Simulation summary

| formula | space group | case | method | remark | result | measured |
|---|---|---|---|---|---|---|
| NaBiPb2O6 | No. 99 | - | SevenNet-0 (machine-learned potential) | - | formation energy -1.0 eV/atom | - |
| HfRhGe | No. 189 | - | PBEsol | - | density of states within about 0.2 eV of the Fermi level 0.663 states/eV per atom | - |
| KTaO3 | Pnma | - | r2SCAN | - | density 5.848 g/cm³; mean distance to the nearest neighbour 2.067 Å; lattice constant a 5.194 Å; lattice constant b 12.39 Å; lattice constant c 4.729 Å; mean distance from the K site to its 4 nearest neighbours 2.543 Å | KTaO3 (perovskite type, Pm-3m): density 7.013 g/cm³ (X-ray cell volume) |
| MgRuP2 | No. 160 | - | PET-MAD-S 1.6 (machine-learned potential) | without LO-TO splitting | highest zone-center phonon frequency 437 cm-1 | - |
| Zr2HfN3 | P-3m1 | on the lattice of Zr2TiN3 | rev-vdW-DF2 | - | density of states within about 0.2 eV of the Fermi level 0.284 states/eV per atom | - |
| AlInO3 | R3c | - | SevenNet-l3i5 (machine-learned potential) | - | bulk modulus 167 GPa | - |
| IGZO | No. 160 | ε_[11-20] = -3%, uniaxial | PET-MAD-S 1.6 (machine-learned potential) | - | energy relative to the unstrained cell 5.725 meV/atom; uniaxial stress, positive in tension -5.317 GPa | - |
| Ba2TiSnO6 | P4/mmm | -1.2% uniaxial strain along [001] | r2SCAN | - | calculated smallest direct gap 2.463 eV | - |
| Sc2BN3 | No. 71 | - | PBEsol | without LO-TO splitting | highest zone-center phonon frequency 708 cm-1 | - |
| YCd3 | Fm-3m | at 4 GPa | r2SCAN | - | density of states within about 0.2 eV of the Fermi level 0.287 states/eV per atom; mean Fermi velocity 9.238 10⁵ m/s | - |
| LaSmCuO4 | No. 107 | - | MACE-MPA-0 (machine-learned potential) | - | formation energy -2.8 eV/atom | - |
| 2H-silicon carbide | - | starting from the wurtzite structure | PW91 | - | formation energy -0.3 eV/atom | SiC (3C, F-43m): formation enthalpy -62.7 kJ/mol (298 K) |
| rhodochrosite (manganese carbonate) | - | under biaxial strain of -3% in the (0001) plane, other dimensions fixed | PET-OMat-S (machine-learned potential) | - | energy relative to the unstrained cell 18.27 meV/atom; mean in-plane stress, positive in tension -9.608 GPa | - |
| titanium aluminide | No. 187 | biaxial ε∥ = +2%, (0001) plane | MEAM (force field) | - | volume 17 Å³/atom | - |
| MgCdSn2O6 | No. 146 | - | HSE06 | - | calculated band gap 3.2 eV | - |
| Li4MgZnSiGeO8 | No. 6 | - | HSE06 | - | calculated smallest direct gap 5.777 eV | - |
| Au3Cl2Br | Immm | - | PET-OMat-S (machine-learned potential) | - | volume 28 Å³/atom | - |
| W4S3Se4Te | No. 156 | at a pressure of 1 GPa | GFN1-xTB (tight binding) | - | volume 18 Å³/atom | - |
| Sc2InGaO6 | No. 164 | biaxial ε∥ = +1.6%, (0001) plane | PBEsol | - | hole mass (harmonic mean over directions) 0.636 m_e; energy relative to the unstrained cell 7.351 meV/atom; mean in-plane stress, positive in tension 6.001 GPa | - |
| cubic perovskite AlBiO3 | - | - | r2SCAN | - | volume 11 Å³/atom | - |
| Fe3Co | No. 65 | ε_[010] = +1.5%, uniaxial | SevenNet-l3i5 (machine-learned potential) | - | energy relative to the unstrained cell 0.987 meV/atom; uniaxial stress, positive in tension 2.015 GPa | - |
| In4Ga3BN8 | Pm | - | LDA | doubtful: it includes the strain energy of another functional's geometry | formation energy -0.3 eV/atom | - |
| SnSi2O6 | No. 21 | ε_[010] = -2.4%, uniaxial | PBEsol | - | longest distance from Si to its first shell of neighbours 1.623 Å; mean transverse strain 0.752 % | - |
| potassium hexafluorohafnate | No. 15 | biaxial ε∥ = -1%, (001) plane | PBEsol | doubtful | mean electron effective mass 2.29 m_e | - |